Computed values

r2SCAN+D3(BJ) gives C$_6$H$_{10}$S$_2$ [P2$_1$/c, No. 14] (+1.5% biaxial (001) strain at constant perpendicular cell length) a hole effective mass m$_h$* harmonically averaged over directions of 1.615 mₑ.